Calculated properties

1. w-GaN:In with In at 16.7% of cation sites, biaxially strained (+2%) (0001) film, single Ga40In8N48 SQS, coherent polarization reversal through the layered hexagonal phase: r2SCAN+rVV10 (remark: this method missed its lab check; real films switch at far lower fields) intrinsic coercive field from max. dE/dP along the path, forward switching 36.5 MV/cm, ideal coercive field from the steepest point of the switching energy profile, backward 36.6 MV/cm
2. In-Ga-O in the amorphous phase (In:Ga at. ratio 1:5), O atom (bonded to 3 Ga; 3.18 Å from the defect) at interstitial H (charge -1; as H on metal; nearest metals Ga at 1.5 Å, In at 2.5 Å, Ga at 2.8 Å, Ga at 2.9 Å and Ga at 3.2 Å): DFT-r2SCAN (remark: not checked against measurements; a learned potential made the glass; usually not the lowest form at this charge; without the cell's charged background, about 0.2 eV higher per unit of positive charge; with the core hole its sign may differ) initial-state O 1s binding energy relative to the average for oxygen in the defect-free film 0.21 eV, O 1s binding energy shift in the initial-state approximation, relative to the same atom without the defect -0.16 eV
3. reaction Ni(CO)3(OH2)(g) + e⁻ → Ni(CO)3⁻(g) + H2O(g): CCSD(T)//ωB97X-D3(BJ) (remark: not checked against measurements; some of this molecule's thresholds have a large triples correction) 0 K thermochemical limit for the reaction -0.73 eV
4. α-cristobalite SiO2(101) with 4.9 NH2 per nm², etch step (*O)2SiF2 + HF(g) → (*O)SiF3 + *OH (HF breaking the Si-O back bond, with a neighbouring group of the surface as the proton's relay; once the site has reacted with 1 HF), 1.63 nm² cell: HSE06-D3(BJ)//r2SCAN+rVV10 with a CCSD(T) cluster correction (remark: r2SCAN+rVV10 missed its lab check on barriers; the surface is metastable, as it has a lower form) activation energy Ea with respect to the adsorbed reactant state 0.84 eV, E(TS) − E(separated reactants) 0.31 eV, energy barrier for the reverse reaction 0.72 eV
5. reaction Ru(cymene)(chd)* → Ru(chd)* + cymene* on Ru(10-15), chd: 1,3-cyclohexadiene, cymene: p-cymene: harmonic transition-state theory on optB88-vdW//rev-vdW-DF2 (remark: the same calculation in rev-vdW-DF2 missed its lab check on barriers; the barrier may be too low, as DFT didn't follow the whole path) log10 of the reverse reaction rate per site in s⁻¹ at unit coverages and 300 °C 2.3
6. sublimation Ga2(C11H23NO3)2(Me)2(s) → Ga2(C11H23NO3)2(Me)2(g) (C11H23NO3 has SMILES COCCN(CC(C)(C)[O-])CC(C)(C)[O-]), hypothetical P-1 molecular crystal with the packing of its Al counterpart, primitive cell with Z = 1: rev-vdW-DF2 (remark: this method missed its lab check on differences between like compounds; probably too high, as the crystal has no thermal expansion or disorder) entropy of sublimation at 298 K and 1 bar 307 J/(mol K)
7. Mo(110) (clean surface), C atom (in C5H4; bonded to H and 2 C, and to Mo of the surface; one of 2 alike) of the adsorbed product of the step C5H5* → C5H4* + H* (earlier: Cp is adsorbed alone), θ = 0.89 nm⁻²: PBEsol ΔSCF on r2SCAN+rVV10 geometries (remark: not checked against measurements; the product may have lower forms) core-level C 1s binding-energy shift (relative to C bonded to H and 2 C in gaseous CpH, C-C 1.35 to 1.46 Å, after adding the adsorbate-free surface's work function) -0.95 eV
8. Re (P63/mmc), interstitial O, most stable site, O next to 4 Re: DFT-r2SCAN (remark: rough, from a coarse k-mesh) Ω_rel 10.0 Å^3
9. SrO:Be (rock salt, 1 Be_Sr in 16 f.u.), under stress-free conditions: r2SCAN+rVV10 (remark: not checked against measurements) formation energy from 0.937 SrO (rock salt) + 0.063 BeO (wurtzite) 128.6 meV per formula unit
10. non-crystalline SnO2, one H2 molecule, at one cell's bottleneck, in a ring of 4 Sn and 4 O atoms, centred 1.6 Å from the nearest atom of the undisturbed glass, closest contact H to O 1.79 Å, at the transition state: r2SCAN+rVV10 (remark: a learned potential made the glass; for the intact gas, which may also react with the glass) rigid-host harmonic ω_max of the guest 4120 cm⁻¹, 2nd highest harmonic eigenfrequency of the guest with the glass immobilised 1410 cm⁻¹, 3rd highest guest harmonic frequency in the frozen-host approximation 1030 cm⁻¹, 4th highest harmonic normal-mode frequency of the gas species with the glass network fixed 900 cm⁻¹, 5th highest harmonic normal-mode frequency of the gas species with the glass network fixed 370 cm⁻¹
11. hydroxylated α-Al2O3(0001), with 15.3 bridging OH per nm², reaction O-SiH3* + H2O → O-SiH2(OH)* + H2 (co-reactant's ligand exchange; following O-H* + SiH3(NiPr2) → O-SiH3* + HNiPr2; the grafted Si is bonded to one O of the surface), 1.37 nm² supercell: r2SCAN+rVV10 dTS(H-H) for the new bond 1.24 Å, saddle-point distance R(Si···O) of the bond formed in the reaction 1.78 Å, saddle-point distance R(O···H) of the bond broken in the reaction 1.08 Å, saddle-point distance R(Si···H) of the bond broken in the reaction 1.99 Å, lower bound on the imaginary frequency of the transition state 897 cm⁻¹
12. reaction MoF6* + SiCl3* → MoF5* + SiCl3F* on tetragonal MoSi2(110) with a mixed Mo/Si termination: r2SCAN+rVV10//rev-vdW-DF2 (remark: this method puts whole depositions too far uphill) energy change of the surface reaction, each species adsorbed on its own -2.01 eV
13. splitting of Al(CH3)* into Al* and CH3* on the Al-terminated (10-11) facet of Ni2Al3: r2SCAN+rVV10//rev-vdW-DF2 (remark: this method puts whole depositions too far uphill) energy change of the surface reaction, each species adsorbed on its own -0.18 eV
14. amorphous In2O3, O atom (neighbours In at 2.06 Å (which has 5 O), In at 2.12 Å (6 O), In at 2.35 Å (6 O)), defect-free, quenched sample 5, 1 eV broadening, energy scale calibrated to ZnO's measured peak: LAK with a full core hole on r2SCAN geometries (remark: not checked against measurements; a learned potential made the glass) O K-edge XAS peak cross-section (1st of 3 peaks) 0.77 Mb, O K-edge XAS intensity at the top of peak 2 of 3 (as a cross section) 0.59 Mb, photoabsorption cross-section σ at the 3rd of 3 O K-edge peaks 0.75 Mb
15. Se-for-anion substituted Pca21 ZrO2, 3.12% of the anion sites, stress-free conditions, Zr32O62Se2 computational cell, concerted polarization reversal of the whole cell via the tetragonal state: DFT (LDA) (remark: not checked against measurements; the tetragonal structure is no minimum here, so the path may pass by others) reaction energy of polarization switching, E_final − E_initial, without dopant rearrangement 0.0 meV per formula unit, ½ΔP on switching, c-axis component 64.9 μC/cm2
16. hydrogen interstitial (H_i) in amorphous In-Hf oxide with In:Hf = 5:1, sample #5, 155 atoms: HSE06 (relaxed in HSE06) (remark: a learned potential made the glass; the activation energy is too high, to judge by measurements on In-Ga-Zn oxides) macroscopic migration barrier, highest saddle on the easiest long-range path minus deepest-site energy, q = +1 1.19 eV
17. amorphous In-Ga-Zn oxide (In:Ga:Zn = 10:1:1), In atom (bonded to 5 O; 3.54 Å from the defect) at an O vacancy (charge +2; the missing O was bonded to 2 In and 1 Zn; nearest metals Zn at 1.9 Å, In at 2.2 Å, In at 2.3 Å, In at 3.2 Å and In at 3.5 Å): DFT-r2SCAN (remark: such values missed their lab check, which had only other elements; a learned potential made the glass) C_Q (e²qQ/h) of ¹¹⁵In -172 MHz, quadrupolar asymmetry parameter ηQ 0.26
18. amorphous indium gallium zinc oxide with an atomic ratio of In:Ga:Zn = 2:1:1, O atom (bonded to 3 In and 1 Ga; to 2 In and 1 Ga without the defect; 2.16 Å from the defect) at an O vacancy (charge +2; the missing O was bonded to 1 In and 2 Ga; nearest metals Ga at 1.7 Å, Ga at 2.2 Å, In at 2.3 Å, Zn at 3.1 Å and In at 3.3 Å): HSE06 on r2SCAN geometries (remark: such values missed their lab check; a learned potential made the glass; includes a lasting rearrangement of the glass) oxygen-17 quadrupolar coupling C_Q -1.42 MHz
19. Ga-Zn-O in the amorphous phase (Ga:Zn at. ratio 5:1), O atom (bonded to 2 Ga and 1 Zn; 2.58 Å from the defect) at an O vacancy holding two H (charge +2; as one H on metal and a hydroxyl; the missing O was bonded to 3 Ga; nearest metals Ga at 1.8 Å, Ga at 2.0 Å, Ga at 2.2 Å, Ga at 3.1 Å and Zn at 3.6 Å): DFT-r2SCAN (remark: not checked against measurements; a learned potential made the glass; without the cell's charged background, about 0.2 eV higher per unit of positive charge; with the core hole its sign may differ) initial-state O 1s binding energy relative to the average for oxygen in the defect-free film 0.24 eV, O 1s binding energy shift in the initial-state approximation, relative to the same atom without the defect 0.34 eV
20. (-111) facet of monoclinic HfO2 hydroxylated to 2.3 terminal and 2.3 bridging OH sites per nm², band of the C-H stretch of CH3 bonded to C (the lower in wavenumber of 2 such; one mode per cell) at the reacting site after the step O-H* + AlEt3 → O-AlEt2* + C2H6, cell area 1.3 nm²: r2SCAN+rVV10 (remark: the product may have lower forms) mean bond distance of the stretching bonds 1.103 Å, longitudinal interatomic force constant (Cartesian IFC) of the bond 26.6 eV/Å²
21. orthorhombic iridium monosilicide (Pnma, No. 62), one He atom captured by the Ir monovacancy: RPBE on rescaled r2SCAN geometries (remark: not checked against measurements) common logarithm of the vacancy content per matrix atom that puts half of the He in He–vacancy complexes at 100 °C -25.8, common logarithm of the vacancy content per matrix atom that puts half of the He in He–vacancy complexes at 400 °C -14.6, common logarithm of the vacancy content per matrix atom that puts half of the He in He–vacancy complexes at 800 °C -9.5
22. amorphous HfO2/amorphous SiO2 heterostructure, Hf atom (bonded to 6 O at 1.92 to 2.58 Å; 2.2 Å from the defect's centre; 4.7 Å into the amorphous HfO2 from the other interface) at an O vacancy (charge +2; 5.5 Å into the amorphous HfO2 from the interface) in a stack: r2SCAN ΔSCF on HSE06 geometries (remark: atoms' shifts narrowly missed their lab check; one small model of the interface; the frozen core made Hf's shifts 21% too large in test molecules) core-level shift (CLS) of Hf 4f from its mean binding energy inside the pristine (defect-free) amorphous HfO2 0.22 eV
23. chlorine-passivated Si(100)-2×1 surface with a single Cl on every dimer atom, P atom (in C4H11O3P; bonded to 3 O and C) of reacted BuPO3H2 (bonded to the surface, from which Cl came loose), θ = 0.42 nm⁻²: PBEsol ΔSCF on r2SCAN+rVV10 geometries (remark: not checked against measurements; other products may be lower) core-level P 2p3/2 binding-energy shift (relative to P bonded to 3 O and C in gaseous BuPO3H2) 0.76 eV
24. Ge(100)-(2×1), with one H on each dimer atom, ordered monolayer of the alkene C14H12 (Ge-H* + R-CH=CH2 → Ge-CH2CH2R*, R = biphenyl-4-yl), 3.13 molecules per nm², 2 per cell: rev-vdW-DF2 (remark: this kind of calculation missed its lab check) molecular layer thickness, taken as the vertical distance from the uncoated surface's top atom to the layer's top atom, H not counted 8.8 Å
25. hydrogen interstitial (H_i) in amorphous In-Mg oxide with In:Mg = 5:1, realization no. 2 of the 145-atom cell, electron chemical potential at the CBM, atomic reference ½H2: DD-PBE0 (remark: a learned potential made the glass; not checked against measurements; includes a lasting rearrangement of the glass) energy of formation at the most favourable site as a hydroxyl group with two neighbouring trapped electrons (charge -1) -0.25 eV
26. cubic nickel disilicide (Fm-3m, No. 225), Rh dissolved, element-rich limits at μi = μi(pure element) or where a vacancy formation energy reaches zero, other compounds neglected: RPBE on r2SCAN geometries (remark: the same calculation in r2SCAN missed its lab check; may not be converged with the cell's size; this route is in doubt) equilibrium activation energy for diffusion by the Si vacancy mechanism, relative to its most stable site (Ni-rich limit) 1.64 eV, equilibrium activation energy for diffusion by the Si vacancy mechanism, relative to its most stable site (Si-rich limit) 2.90 eV
27. gaseous Cu(nacnac)(PF3), name: (N,N'-dimethyl-2,4-pentanediiminato)(trifluorophosphine)copper: binary-encounter-Bethe (BEB) theory on Hartree-Fock orbitals with an ωB97M-V threshold (remark: not checked against measurements) total electron-impact ionization cross section at 50 eV 24.3 Å², total electron-impact ionization cross section at 70 eV 27.0 Å², total electron-impact ionization cross section at 100 eV 27.5 Å², total electron-impact ionization cross section at 200 eV 23.6 Å², total electron-impact ionization cross section at 500 eV 14.9 Å², total electron-impact ionization cross section at 1000 eV 9.34 Å²
28. amorphous indium gallium zinc oxide with an atomic ratio of In:Ga:Zn = 1:2:1, Ga atom (bonded to 5 O at 1.85 to 2.15 Å), quenched, defect-free, sample ID 7: r2SCAN with semicore states (remark: such values missed their lab check; a learned potential made the glass) C_Q (e²qQ/h) of ⁷¹Ga -25.2 MHz
29. the reaction CH3CH2CH2* → CH3CH2CH* + H* on Si/Ti-terminated Ti5Si3(0001): harmonic transition-state theory on RPBE//rev-vdW-DF2 (remark: the program warned about an electronic state; the barrier may be too low, as DFT didn't follow the whole path) log10 k_fwd (s⁻¹) at 200 °C 3.0, log10 k_fwd (s⁻¹) at 300 °C 4.8, log10 k_fwd (s⁻¹) at 400 °C 6.1, log10 of the reverse reaction rate per site in s⁻¹ at unit coverages and 300 °C -1.5
30. monoclinic zirconium dioxide, Ag replacing Zr (Ag_Zr), charge 0, spin 1/2, about C1 symmetry, nucleus: O with 3 Zr at 2.08 to 2.18 Å and 1 O at 2.36 Å, 2.36 Å from the atom with the most spin: r2SCAN on HSE06 geometries (remark: a lower, rearranged state exists) electric quadrupole interaction constant eQV_zz/h of O-17 -2.87 MHz, Voronoi spin population of the atom 0.201 electrons
31. rutile titanium dioxide (P42/mnm, No. 136), Mo replacing Ti (Mo_Ti), total magnetic moment 1 μB for q = +1 and 2 μB for q = 0: HISS (remark: depends on the cell's size; the host also self-traps holes; such barriers missed their lab check, and real ones can be far lower) classical h⁺ capture barrier (CCD curve crossing, q_initial = 0) 1.25 eV, Marcus barrier for hole capture in charge state 0 0.75 eV
32. reaction Al(dmap)Cl* → Al(dmap)* + Cl* on Al/Cu-terminated η2-CuAl(001) (axes b < c < a), dmap: 1-dimethylamino-2-propoxide: harmonic transition-state theory on RPBE//rev-vdW-DF2 (remark: the saddle has no imaginary mode on a rigid slab) log10 k_fwd (s⁻¹) at 200 °C 7.3, log10 k_fwd (s⁻¹) at 300 °C 8.2, log10 k_fwd (s⁻¹) at 400 °C 8.8, log10 of the reverse reaction rate per site in s⁻¹ at unit coverages and 300 °C 7.8